With r²SCAN+rVV10, we obtain for ScSbSe2 (R-3m) a bulk modulus of 57 GPa. Calculations on In2V2O7 (C2/m, #12) with r²SCAN+U+rVV10 yield a bulk modulus of 149 GPa. Calculations on ThRe2Al2B (P4/mmm, #123) with DFT-r2SCAN yield a bulk modulus of 178 GPa. Calculations on Ir3Sn7 (Im-3m, #229) with DFT-PBEsol yield a bulk modulus of 129 GPa. Calculations on otavite (CdCO3) (R-3c) with DFT-r2SCAN yield a bulk modulus of 106 GPa. In the lab, it shows a bulk modulus of 97 GPa. With DFT-PBEsol, we obtain for Ru3Ge7 (Im-3m, #229) a bulk modulus of 152 GPa. Calculations on Pu2ZnGa3 (P63/mmc, #194) with DFT-r2SCAN yield a bulk modulus of 80 GPa. With r²SCAN+rVV10, we obtain for SiS2 (P21/c) a bulk modulus of 19 GPa. With r²SCAN+rVV10, we obtain for In2Te (R-3m) a bulk modulus of 30 GPa. With r²SCAN+rVV10, we obtain for Zr5Sn4 (P63/mcm, #193) a bulk modulus of 114 GPa. Calculations on La2Pd3Al2 (Cmcm) with DFT-r2SCAN yield a bulk modulus of 89 GPa. With r²SCAN+rVV10, we obtain for CdSnBi2 (I-42d, #122) a bulk modulus of 36 GPa.